Calculated properties

- reaction CH3OH* → CH3* + OH* on Mo(110) precovered with 1.1 PhMe per nm², A = 1.75 nm²: r²SCAN+rVV10//rev-vdW-DF2 (remark: not checked against measurements) surface reaction energy ΔE, each adsorbate in its own cell -2.20 eV
- gaseous V(NtBu)H3, name: (tert-butylimido)trihydridovanadium: binary-encounter-Bethe (BEB) theory on Hartree-Fock orbitals with an ωB97M-V threshold (remark: not checked against measurements; its ionization threshold is unsure) ⟨σ<sub>ion</sub> v⟩ for Maxwellian electrons at kT_e = 2 eV 3.1e-16 m³/s, ⟨σ<sub>ion</sub> v⟩ for Maxwellian electrons at kT_e = 3 eV 2.8e-15 m³/s, ⟨σ<sub>ion</sub> v⟩ for Maxwellian electrons at kT_e = 5 eV 2e-14 m³/s, ⟨σ<sub>ion</sub> v⟩ for Maxwellian electrons at kT_e = 10 eV 1.1e-13 m³/s
- Ti–N bond cleavage in TiF<sub>3</sub>-NH<sub>2</sub> (a cluster model of the oxidized titanium nitride surface) by F⁻ in aqueous solution, 3 added explicit waters, c(etchant) = 1 mol/L, via initial addition of the new group to the metal: r²SCAN-D4/SMD//B3LYP-D4 (remark: this method missed its lab check; includes the metal's uptake of water; the metal may hold too few waters) Gibbs free energy of association of the separated reactants into the reactant complex at 25 °C -106.7 kJ/mol
- a-Ga<sub>2</sub>O<sub>3</sub>, O atom (bonded to 3 Ga; 2.96 Å from the defect) at an O vacancy holding two H (charge +2; as one H on metal and a hydroxyl; the missing O was bonded to 3 Ga; nearest metals Ga at 1.8 Å, Ga at 1.8 Å, Ga at 2.3 Å, Ga at 2.9 Å and Ga at 3.3 Å): HSE06 on r²SCAN geometries (remark: such values missed their lab check; a learned potential made the glass) ¹⁷O QCC (C_Q) 6.67 MHz
- AlN (aluminum nitride), silicon-nitrogen pair (Si<sub>Al</sub>–N<sub>i</sub>), charge -1, spin 1/2, about C1 symmetry, nucleus: Al with 5 N at 1.92 to 2.08 Å, 2.94 Å from the atom with the most spin: r²SCAN on HSE06 geometries (remark: this charge is never the stable one; the isotropic part lacks core polarization) ²⁷Al isotropic hyperfine coupling constant 29.0 MHz, ²⁷Al dipolar hyperfine coupling b (A<sub>∥</sub> = a<sub>iso</sub> + 2b) 1.39 MHz
- monoclinic HfO2 (space group P21/c), C on O's site next to Ca on Hf's site, charge +2, on the O site with 3 Hf at 2.04 to 2.14 Å, atom: C with 2 O at 1.30 to 1.34 Å, 3 Hf at 2.45 to 2.78 Å and 1 Ca at 2.52 Å, part of the defect: PBEsol ΔSCF on r²SCAN geometries (remark: such values missed their lab check; less sure, as charge may have moved towards the hole) ΔE<sub>B</sub>(C 1s) relative to C_i (q = +4) -3.43 eV
- hydroxylated wurtzite ZnO(0001), with 5.6 bridging OH per nm², band of the Hf-Cl stretch of Cl bonded to Hf (one mode per cell) at the reacting site after the step O-H* + HfCl4 → O-HfCl3* + HCl, 1.1 nm² cell: rev-vdW-DF2 (remark: the slab has an unscreened polarization field; the product may have lower forms) average length of the bonds undergoing the stretching vibration 2.362 angstrom
- aqueous cleavage of the Zn-O bond of Zn(OH)(H2O)2-OSn(OH)3 (a cluster model of an oxide of In, Ga, Zn or Sn, such as IGZO or ITO) by HF with H3O⁺, route starting with metal binding of the new group, in 1 M pre-associated etchant with 3 extra explicit solvent waters: r²SCAN-D4/SMD//B3LYP-D4 (remark: this method missed its lab check; the change with temperature is unreliable; the metal has fewer neighbors than in many solids, so may react far more easily than its film; the metal may hold too few waters; ωB97M-V's barriers on metals are below measured ones; forms with a further bridge, which can be much lower, were left out) log10 of the Eyring rate constant per bond (s⁻¹) at 80 °C and 1 M preassociated etchant 7.1
- Ge, phosphorus-phosphorus pair (PGe–PGe), total magnetic moment 1 μB for q = +1 and 0 μB for q = 0: HSE06 + one-dimensional multiphonon theory (remark: the pair isn't bound at some charges; other routes probably dominate; depends on where the coupling is taken; such values missed their lab check badly, and real capture can be far faster) σ<sub>p</sub> (direct multiphonon, 300 K, q = 0) 2.2e-21 cm², σ<sub>p</sub> (direct multiphonon, 150 K, q = 0) 9.5e-22 cm², σ<sub>p</sub> (direct multiphonon, 450 K, q = 0) 2.9e-21 cm², hole capture coefficient C<sub>p</sub> at room temperature by direct multiphonon capture, initial charge state 0 4.2e-14 cm³/s, E<sub>a</sub> of the hole-capture cross-section σ<sub>p</sub>(T) around 300 K (initial charge state q = 0) 0.02 eV
- Mo(C6H6)2 adsorbed on Si-terminated tetragonal MoSi2(112) precovered with 4.8 H per nm², 1.65 nm² cell: rev-vdW-DF2 r<sub>max</sub>(Mo–C), adsorbate-internal bonds 2.31 angstrom, intramolecular C–C bond length of the adsorbed species 1.42 angstrom
- monolayer AgBiP<sub>2</sub>Se<sub>6</sub> with a CuInP<sub>2</sub>S<sub>6</sub>-type structure, P up, relaxed from a polar starting geometry: HSE06 on r²SCAN+rVV10 geometries (remark: not checked against measurements) valence-band maximum (VBM) energy referenced to the upper vacuum level, at a fraction 0.44 of the path from Γ to K -6.112 eV, E<sub>CBM</sub> at K w.r.t. the vacuum above the top surface -3.758 eV
- O-site F in amorphous In-Zn mixed oxide ([In]:[Zn] = 1:2), at an O site with original bond lengths of 1.92, 1.99 and 2.08 Å (Zn–O) and 2.10 Å (In–O): HSE06 (relaxed in HSE06) (remark: a learned potential made the glass; not checked against measurements; one site in one model) Fermi level, counted upwards from the conduction band minimum, at which the ion takes two electrons and parts into a neutral O vacancy and a distant ion (charge +1) 0.56 eV
- transition state of the gas-phase abstraction Cu(P(CH3)3)(acac) + Cl → Cu(P(CH2)(CH3)2)(acac) + HCl, doublet path; acac: acetylacetonate: ωB97X-D3(BJ) length of the breaking C–H bond 1.39 angstrom, Mayer bond order of the scissile carbon–hydrogen bond 0.43, r(Cl–H) for the bond being formed 1.51 angstrom, MBO(Cl···H) for the bond being formed 0.58
- polar Pca2_1 Hf<sub>0.5</sub>Zr<sub>0.5</sub>O<sub>2</sub>(001) slab between the (110) faces of two molybdenum electrodes shorted together, 8 cation planes thick, ordered alloy, bcc Mo strained to fit the film, abrupt single-domain model, polarization counted from cubic fluorite, with Sc in place of all the outermost cations and 1/2 O removed for each outermost cation at its top interface: LDA on r²SCAN+rVV10 geometries (remark: not checked against measurements) ΔΦ<sub>Bn</sub> (mean of top and bottom interfaces, up minus down polarization) -0.79 eV, net energy change on reversing the polarization from down to up -0.64 J m-2
- sulfur-doped R3m InGaZnO<sub>4</sub> with a dopant concentration of 1.4×10²¹ cm⁻³ (2.78% of the oxygen sites), Ga and Zn on distinct layers, neutral supercell dopants, site coordinated by 1 Ga + 3 Zn, host r2SCAN lattice constants, m site symmetry, SOC neglected: HSE06 on r²SCAN geometries (remark: not checked against measurements; another form is close in energy, and other methods may prefer it; the valence band edge is ill-defined) theoretical average in-gap impurity band energy relative to the VBM 0.30 eV, theoretical E<sub>min</sub> − E<sub>VBM</sub> for the impurity band in the gap 0.17 eV, theoretical upper edge of the dopant-induced band in the gap with respect to the valence-band maximum 0.47 eV, proportion of in-gap impurity band states occupied by electrons 100 %, degree of localisation on S of the impurity band in the gap 31 %, combined contribution of the sites adjacent to the S dopant to the in-gap defect band 16 %
- amorphous In-Ga oxide (In:Ga = 1:2), Ga atom (bonded to 4 O at 1.83 to 1.85 Å), defect-free, quenched sample 6: r²SCAN (remark: such values missed their lab check; a learned potential made the glass) ⁷¹Ga QCC (C_Q) 17.0 MHz, EFG asymmetry parameter η 0.55
- one S atom on a free-standing trigonal-prismatic (1H) WSe<sub>2</sub> monolayer with one missing Se in each face at the closest possible spacing, at the transition state for permeation: r²SCAN+rVV10 (remark: bonds of the sheet break open) total spin moment M<sub>s</sub> 2 Bohr magnetons
- clean germanium-terminated silicon (001) surface, 2×1, neutral Al atom on Si's site, surface supercell of 2.36 nm²: HSE06-D3(BJ)//r²SCAN+rVV10 (remark: r2SCAN+rVV10 missed its lab check; its electronic state is in doubt; may include the trapping of the dopant's carrier) segregation energy from the ninth to the second atomic layer, negative if favourable -0.76 eV, E<sub>seg</sub>, 9th → 3rd layer, between dimer rows (negative if favorable) -0.30 eV, segregation energy from layer 9 to layer 3 (beneath a dimer row), negative if favorable -0.72 eV, ΔE<sub>seg</sub> (L9 → L4, trough site between dimer rows), <0 favourable -0.23 eV, segregation energy from layer 9 to layer 4 (beneath a dimer row), negative if favorable -0.31 eV, E<sub>seg</sub>, 9th → 6th layer (negative if favorable) -0.06 eV
- the reaction Al(N(CH3)2)2(Cp)* → Al(N(CH3)2)(Cp)* + N(CH3)2* on Al-terminated NiAl(100): optB88-vdW//rev-vdW-DF2 (remark: the same calculation in rev-vdW-DF2 missed its lab check; an adsorbate's ring lies on the surface, and has nearly left its metal) activation barrier relative to the adsorbed reactant 0.86 eV
- pristine (0001) facet of hexagonal-phase La<sub>2</sub>O<sub>3</sub>, Cl atom (bonded to Hf, and to 2 La of the surface) of intact adsorbed HfCl4, surface coverage 0.83 nm⁻²: HSE06 ΔSCF on r²SCAN+rVV10 geometries (remark: not checked against measurements; a little less sure, as it converged slowly) Cl 2p3/2 core-electron binding energy shift (ΔCEBE) relative to Cl bound to Hf in an isolated HfCl<sub>4</sub> molecule -2.73 eV
- Aurivillius-phase SrBi<sub>2</sub>Ta<sub>2</sub>O<sub>9</sub> (space group Cmc2<sub>1</sub>), gold interstitial (Au<sub>i</sub>): HSE06 (remark: this charge state isn't settled) nearest-neighbour Au–O distance, charge state +5 1.97 angstrom, nearest-neighbour Au–O distance, charge state +3 1.96 angstrom, nearest-neighbour Au–O distance, charge state +1 1.99 angstrom, nearest-neighbour Au–O distance, charge state -1 2.60 angstrom
- Ru(0001), with a quarter layer of O in hcp hollows (2×2), C atom (in a molecule with no bond to the surface; bonded to 3 H and Si; C-Si 1.87 Å) of intact adsorbed SiMe3(OEt), coverage 0.99 per nm²: r²SCAN+rVV10 minimum bond distance r<sub>min</sub>(C–H) 1.09 angstrom, largest bond length d(C–H) 1.12 angstrom, Δz above the uppermost heavy atom of the adsorbate-free surface 1.5 angstrom
- freestanding (001)-oriented monoclinic ZrO<sub>2</sub> (P21/c) thin film with a thickness of 6 cation layers, 2 × 1 lateral supercell, no passivation, In_Zr ×2 and V_O ×1 per 54 Å² cell, dopants in the mid-slab layers: r²SCAN on r²SCAN+rVV10 geometries (remark: not checked against measurements; the doped film is only metastable) incorporation energy per In dopant from C-type In<sub>2</sub>O<sub>3</sub>, with monoclinic ZrO<sub>2</sub> as by-product 0.933 eV per In, magnitude of the dopant-induced change in the vacuum potential step across the slab 0.31 eV
- MgAl<sub>2</sub>O<sub>4</sub> (amorphous), one triplet O2 molecule, most favorable site in one cell, center to nearest glass atom 2.47 Å before insertion, shortest contact after insertion 2.32 Å for O–Al: PBE0-D3(BJ) on r²SCAN+rVV10 geometries (remark: not checked against measurements; a learned potential made the glass; the search can miss sites where the gas takes an electron or reacts; the gas is partly an ion, which semilocal DFT favours) dissolution energy (referenced to the free gas, negative if favorable) 1.63 eV
- CH<sub>2</sub>CHNH<sub>2</sub>(a) → CHCHNH<sub>2</sub>(a) + H(a) on the Al-terminated (10-11) face of Ni<sub>2</sub>Al<sub>3</sub>: r²SCAN+rVV10//rev-vdW-DF2 (remark: the same calculation in rev-vdW-DF2 missed its lab check; a much lower path may exist) activation barrier relative to the adsorbed reactant 1.69 eV, energy of the activated complex relative to the reactant in the gas phase -0.79 eV
- gaseous IrCp(NH3), name: ammine(cyclopentadienyl)iridium: G0W0@ωB97X-D3(BJ)//ωB97X-D3(BJ) (remark: not checked against measurements) vertical ionization energy from occupied level 1 (counted from the HOMO, degenerate levels as one) 5.8 eV, vertical ionization energy from occupied level 2 (counted from the HOMO, degenerate levels as one) 6.5 eV, vertical ionization energy from occupied level 3 (counted from the HOMO, degenerate levels as one) 6.6 eV, vertical ionization energy from occupied level 4 (counted from the HOMO, degenerate levels as one) 7.0 eV, vertical ionization energy from occupied level 5 (counted from the HOMO, degenerate levels as one) 7.2 eV, vertical ionization energy from occupied level 6 (counted from the HOMO, degenerate levels as one) 7.4 eV
- first intermediate of F⁻ attack on the Hf-O bond of the HfO<sub>2</sub> cluster model Hf(OH)<sub>3</sub>-OHf(OH)<sub>3</sub> in aqueous solution, 2 further explicit waters, etchant at 1 mol/L, a path on which the metal first binds the new group; at this point: with the bond whole and a new group other than water on the metal: ωB97M-V/SMD//B3LYP-D4 Hf(central)–O(leaving) Wiberg index 0.79, net atomic charge of the hafnium centre from intrinsic atomic orbitals 1.71 e, IAO charge on the leaving O -0.89 e, Hf-F Wiberg bond order (new bond) 0.57
- W (space group Im-3m), randomly distributed substitutional As on W sites, N<sub>defects</sub>/N<sub>sites</sub> = 3.0/100, static ions, directional average: PBEsol + Kubo-Greenwood (remark: spin-orbit coupling, which is left out, would probably raise it) ρ<sub>0</sub> 30.6 uOhm cm, ρ<sub>res</sub>/c (c = defect concentration) 10 μΩ cm per % of sites
- ligand-exchange intermediate for WH<sub>3</sub>F<sub>3</sub>(g) + BH<sub>3</sub>(g) → WH<sub>4</sub>F<sub>2</sub>(g) + BH<sub>2</sub>F(g), spin multiplicity 1, containing both the breaking and the forming bonds: ωB97X-D3(BJ) length of the W–F bond that is cleaved in the reaction 2.12 angstrom, W–F Mayer BO (bond cleaved in the reaction) 0.35, length of the B–H bond that is cleaved in the reaction 1.32 angstrom, B–H Mayer BO (bond cleaved in the reaction) 0.61, W–H distance (bond formed in the reaction) 1.95 angstrom, Mayer bond order of the W–H bond formed in the reaction 0.30
- the aqueous cleavage of the Si-O bond of Si(CH3)(OH)2-OSiH3 (a cluster model of a low-k organosilicate) by F⁻, 6 further explicit waters, etchant at 1 mol/L, associative path: ωB97M-V/SMD//B3LYP-D4 (remark: this method missed its lab check) ΔE<sub>elec</sub> of the reactant complex vs. separated reactants -65.4 kJ/mol, electronic energy of the first saddle point (Si–F bond formation) measured from the separated reactants -26.9 kJ/mol, electronic energy of INT (adduct) relative to infinitely separated reactants -39.1 kJ/mol, E<sub>el</sub>(TS2, Si–O cleavage) − E<sub>el</sub>(separated reactants) -13.7 kJ/mol, ΔE<sub>elec</sub> of the product complex vs. separated reactants -37.9 kJ/mol
- TS of the protolysis Mo(OH)<sub>2</sub>Cl<sub>2</sub>(g) + H<sub>2</sub>O(g) → Mo(OH)<sub>3</sub>Cl(g) + HCl(g), S = 1 pathway: ωB97X-D3(BJ) r(H–Cl) for the bond being formed 1.46 angstrom, MBO(H···Cl) for the bond being formed 0.63
- interstitial oxygen near the interfaces of a HfO<sub>2</sub>/SiO<sub>2</sub> bilayer dielectric on Si(110), 0.9 Å into the amorphous SiO2 from interface 3, the second interface of SiO2 with HfO2, bonded to 1 Hf + 1 O + 1 Si at charge 0, bonded to 1 Hf + 1 Si at charge -2: r²SCAN (remark: one site in one model; shallow levels aren't counted; includes a wider rearrangement of the stack) thermodynamically stable charge state across the entire band gap of Si -2 e